Calculations on Cd2Cu13Sn3 (space group I-4m2) with r2SCAN yield a mean linear thermal expansion coefficient at 300 K within the full quasi-harmonic approximation (r2SCAN) of 23.7 ppm/K and an absolute ratio of negative- to positive-Grüneisen mode contributions to thermal expansion at 300 K, calculated with r²SCAN of 0.00 %.

Calculations on rhombohedral Lu6MoO12 (space group R-3) with r2SCAN yield a mean linear thermal expansion coefficient at 300 K within the full quasi-harmonic approximation (r2SCAN) of 8.9 ppm/K and an absolute ratio of negative- to positive-Grüneisen mode contributions to thermal expansion at 300 K, calculated with r²SCAN of 0.00 %.

Calculations on AlCrGeV (space group F-43m) with r2SCAN yield a mean linear thermal expansion coefficient at 300 K within the full quasi-harmonic approximation (r2SCAN) of 15.8 ppm/K and an absolute ratio of negative- to positive-Grüneisen mode contributions to thermal expansion at 300 K, calculated with r²SCAN of 0.00 %.

Calculations on AsGaO4 (space group Cmmm) with r2SCAN yield a mean linear thermal expansion coefficient at 300 K within the full quasi-harmonic approximation (r2SCAN) of 8.7 ppm/K, an absolute ratio of negative- to positive-Grüneisen mode contributions to thermal expansion at 300 K, calculated with r²SCAN of 0.00 % and a r2SCAN lattice thermal conductivity to linear CTE ratio κ_L/α at 300 K of 3.80 MW/m.

With r2SCAN, we obtain for Li3Cu2Zn4 (space group P-3m1) a mean linear thermal expansion coefficient at 300 K within the full quasi-harmonic approximation (r2SCAN) of 27.3 ppm/K, an absolute ratio of negative- to positive-Grüneisen mode contributions to thermal expansion at 300 K, calculated with r²SCAN of 0.00 % and a Young's modulus times the square of the r2SCAN mean linear thermal expansion coefficient at 300 K of 53.2 J/(m³ K²).

With r2SCAN, we obtain for Cu2HfZr (space group P4mm) a mean linear thermal expansion coefficient at 300 K within the full quasi-harmonic approximation (r2SCAN) of 10.3 ppm/K, an absolute ratio of negative- to positive-Grüneisen mode contributions to thermal expansion at 300 K, calculated with r²SCAN of 0.00 % and a thermal stress σ_th per kelvin on Si (α from r2SCAN) of 1.50 MPa/K.

With r2SCAN, we obtain for 2H-CuScO2 (space group P63/mmc) a mean linear thermal expansion coefficient at 300 K within the full quasi-harmonic approximation (r2SCAN) of 3.9 ppm/K, an absolute ratio of negative- to positive-Grüneisen mode contributions to thermal expansion at 300 K, calculated with r²SCAN of 32 % and a r2SCAN lattice thermal conductivity to linear CTE ratio κ_L/α at 300 K of 6.07 MW/m.

Calculations on AlO4Sb (space group I4_1md) with r2SCAN yield a mean linear thermal expansion coefficient at 300 K within the full quasi-harmonic approximation (r2SCAN) of 4.7 ppm/K, an absolute ratio of negative- to positive-Grüneisen mode contributions to thermal expansion at 300 K, calculated with r²SCAN of 1 % and a r2SCAN lattice thermal conductivity to linear CTE ratio κ_L/α at 300 K of 6.19 MW/m.

With r2SCAN, we obtain for HfGeO4 (space group I41/a) a mean linear thermal expansion coefficient at 300 K within the full quasi-harmonic approximation (r2SCAN) of 4.8 ppm/K and an absolute ratio of negative- to positive-Grüneisen mode contributions to thermal expansion at 300 K, calculated with r²SCAN of 0.00 %.

Calculations on C2Li2 (space group Immm) with r2SCAN+rVV10 yield a mean linear thermal expansion coefficient at 300 K within the full quasi-harmonic approximation (r2SCAN) of 30.2 ppm/K, an absolute ratio of negative- to positive-Grüneisen mode contributions to thermal expansion at 300 K, calculated with r²SCAN of 0.00 % and a product of the modulus of elasticity E and the squared mean coefficient of linear thermal expansion at 300 K from r2SCAN with van der Waals corrections of 55.9 J/(m³ K²).

Calculations on spinel MgO4Rh2 (space group Fd-3m) with r2SCAN yield a mean linear thermal expansion coefficient at 300 K within the full quasi-harmonic approximation (r2SCAN) of 4.6 ppm/K, an absolute ratio of negative- to positive-Grüneisen mode contributions to thermal expansion at 300 K, calculated with r²SCAN of 7 % and a r2SCAN lattice thermal conductivity to linear CTE ratio κ_L/α at 300 K of 12.34 MW/m.

With r2SCAN, we obtain for Co4IrRh (space group P4/mmm) a mean linear thermal expansion coefficient at 300 K within the full quasi-harmonic approximation (r2SCAN) of 8.1 ppm/K, an absolute ratio of negative- to positive-Grüneisen mode contributions to thermal expansion at 300 K, calculated with r²SCAN of 2 % and a thermal stress σ_th per kelvin on Si (α from r2SCAN) of 1.83 MPa/K.

Calculations on β-MoSi2 (space group P6_222) with r2SCAN yield a mean linear thermal expansion coefficient at 300 K within the full quasi-harmonic approximation (r2SCAN) of 7.4 ppm/K and an absolute ratio of negative- to positive-Grüneisen mode contributions to thermal expansion at 300 K, calculated with r²SCAN of 0.00 %. Measurements on MoSi2 (I4/mmm) find a linear thermal expansion coefficient of 8.5 10⁻⁶/K (mean coefficient).

Calculations on beta-Ge3N4 with r2SCAN yield a mean linear thermal expansion coefficient at 300 K within the full quasi-harmonic approximation (r2SCAN) of 1.6 ppm/K and an absolute ratio of negative- to positive-Grüneisen mode contributions to thermal expansion at 300 K, calculated with r²SCAN of 24 %.

With r2SCAN, we obtain for C15 Co2Gd a mean linear thermal expansion coefficient at 300 K within the full quasi-harmonic approximation (r2SCAN) of 16.8 ppm/K and an absolute ratio of negative- to positive-Grüneisen mode contributions to thermal expansion at 300 K, calculated with r²SCAN of 0.00 %.

Calculations on B2MgO6Zr (space group R-3) with r2SCAN yield a mean linear thermal expansion coefficient at 300 K within the full quasi-harmonic approximation (r2SCAN) of 6.6 ppm/K, an absolute ratio of negative- to positive-Grüneisen mode contributions to thermal expansion at 300 K, calculated with r²SCAN of 3 % and a r2SCAN lattice thermal conductivity to linear CTE ratio κ_L/α at 300 K of 1.41 MW/m.

Calculations on CuGe6Ni3 (space group I4/mmm) with r2SCAN yield a mean linear thermal expansion coefficient at 300 K within the full quasi-harmonic approximation (r2SCAN) of 19.7 ppm/K, an absolute ratio of negative- to positive-Grüneisen mode contributions to thermal expansion at 300 K, calculated with r²SCAN of 0.00 % and a thermal expansion mismatch (r2SCAN mean α_L at 300 K vs. 21 × 10⁻⁶/K) of 3.6 ppm/K.

With r2SCAN, we obtain for L12 Ni3Sn (space group Pm-3m) a mean linear thermal expansion coefficient at 300 K within the full quasi-harmonic approximation (r2SCAN) of 12.9 ppm/K and an absolute ratio of negative- to positive-Grüneisen mode contributions to thermal expansion at 300 K, calculated with r²SCAN of 0.00 %.

Calculations on O3RaTl (space group Pm-3m) with r2SCAN yield a mean linear thermal expansion coefficient at 300 K within the full quasi-harmonic approximation (r2SCAN) of 21.7 ppm/K, an absolute ratio of negative- to positive-Grüneisen mode contributions to thermal expansion at 300 K, calculated with r²SCAN of 0.00 % and a Young's modulus times the square of the r2SCAN mean linear thermal expansion coefficient at 300 K of 50.2 J/(m³ K²).

With r2SCAN, we obtain for LaPd3Se4 (space group Pm-3n) a mean linear thermal expansion coefficient at 300 K within the full quasi-harmonic approximation (r2SCAN) of 8.8 ppm/K, an absolute ratio of negative- to positive-Grüneisen mode contributions to thermal expansion at 300 K, calculated with r²SCAN of 7 % and a r2SCAN estimate of the isochoric thermal pressure slope dP_th/dT at high T of 2.34 MPa/K.

Calculations on Cu6SbSn (space group P-6m2) with r2SCAN yield a mean linear thermal expansion coefficient at 300 K within the full quasi-harmonic approximation (r2SCAN) of 25.6 ppm/K and an absolute ratio of negative- to positive-Grüneisen mode contributions to thermal expansion at 300 K, calculated with r²SCAN of 0.00 %.

Calculations on zinc-blende CdTe (space group F-43m) with r2SCAN+rVV10 yield a mean linear thermal expansion coefficient at 300 K within the full quasi-harmonic approximation (r2SCAN) of 4.6 ppm/K and an absolute ratio of negative- to positive-Grüneisen mode contributions to thermal expansion at 300 K, calculated with r²SCAN of 56 %. Experiment gives it a linear thermal expansion coefficient of 4.9 10⁻⁶/K (zincblende, average).

Calculations on CaO6Pt3 (space group Cmmm) with r2SCAN yield a mean linear thermal expansion coefficient at 300 K within the full quasi-harmonic approximation (r2SCAN) of 5.3 ppm/K, an absolute ratio of negative- to positive-Grüneisen mode contributions to thermal expansion at 300 K, calculated with r²SCAN of 2 % and a r2SCAN lattice thermal conductivity to linear CTE ratio κ_L/α at 300 K of 8.23 MW/m.

Calculations on Ac3Au3Sb4 (space group I-43d) with r2SCAN yield a mean linear thermal expansion coefficient at 300 K within the full quasi-harmonic approximation (r2SCAN) of 15.6 ppm/K and an absolute ratio of negative- to positive-Grüneisen mode contributions to thermal expansion at 300 K, calculated with r²SCAN of 0.00 %.